cubic Co4 P1 Si7 in P-43m was studied in DFT (r2SCAN), where its formation energy equals -0.39 eV per atom.

Within DFT (r2SCAN), triclinic Cs2 Ga1 Lu1 O4 in P1 is found to have a density of 5.46 g/cm³, an energy above competing phases of 34 meV/atom and a cohesive energy of 4.90 eV/atom.